Computed values

Task: estimate the DFT-r2SCAN result for orthorhombic ZrMoSi [Pnma] ((100) in-plane biaxial strain of +2%).
Answer: unit-cell parameter a 6.875 Å, lattice parameter b 3.596 Å, lattice constant c 8.383 Å, crystal density 6.899 g/cm^3, average distance from each atom to its closest neighbor 2.621 Å and shortest Zr–neighbor distance in the first coordination shell 2.752 Å

Task: estimate the DFT-PBEsol result for orthorhombic CaZnO2 [Pmmn] ((001) in-plane biaxial strain of +1.2%).
Answer: unit-cell parameter a 3.211 Å, lattice parameter b 4.706 Å, lattice constant c 6.233 Å, crystal density 4.847 g/cm^3, average distance from each atom to its closest neighbor 2.174 Å and shortest Zn–neighbor distance in the first coordination shell 2.106 Å

Q: What does DFT-HSE06 give for monoclinic NaLiV2Se3S [C2/m] ((001) in-plane biaxial strain of -1.5%)?
A: The unit-cell parameter a is 27.88 Å, the lattice parameter b is 3.311 Å, the lattice constant c is 5.862 Å, the crystal density is 5.024 g/cm^3, the average distance from each atom to its closest neighbor is 2.490 Å and the shortest V–neighbor distance in the first coordination shell is 2.372 Å.

Q: What does DFT-PBEsol give for trigonal Co7Ni2Cu [P3m1] (pressure: 4 GPa)?
A: The unit-cell parameter a is 2.442 Å, the lattice constant c is 19.89 Å, the crystal density is 9.598 g/cm^3, the average distance from each atom to its closest neighbor is 2.408 Å, the shortest Cu–neighbor distance in the first coordination shell is 2.442 Å and the maximum distance from Cu to its first-shell neighbors is 2.512 Å.

Task: estimate the DFT-r2SCAN result for monoclinic PbCdSn4S6 [P2/m].
Answer: unit-cell parameter a 7.133 Å, lattice parameter b 4.104 Å, lattice constant c 9.965 Å, crystal density 5.618 g/cm^3, average distance from each atom to its closest neighbor 2.808 Å and conventional unit-cell parameter β 90.35 °

Task: estimate the HSE06+D3 result for monoclinic AsOF [Cc] ((100) in-plane biaxial strain of +1%).
Answer: unit-cell parameter a 4.620 Å, lattice parameter b 9.950 Å, lattice constant c 4.636 Å, crystal density 3.430 g/cm^3, average distance from each atom to its closest neighbor 1.774 Å and shortest F–neighbor distance in the first coordination shell 1.779 Å

Q: What does DFT-r2SCAN give for SiO2 [P212121]?
A: The unit-cell parameter a is 6.934 Å, the lattice parameter b is 7.056 Å, the lattice constant c is 7.057 Å, the crystal density is 2.312 g/cm^3, the average distance from each atom to its closest neighbor is 1.612 Å and the shortest Si–neighbor distance in the first coordination shell is 1.612 Å.
Experimentally, SiO2 (hexagonal) has a density of 2650 kg/m³, or 2.65 g/cm³ (298 K).

Q: What does DFT-r2SCAN give for tetragonal TiTa3Nb2Ru6 [P4mm]?
A: The unit-cell parameter a is 3.069 Å, the lattice constant c is 19.86 Å, the crystal density is 12.27 g/cm^3 and the average distance from each atom to its closest neighbor is 2.687 Å.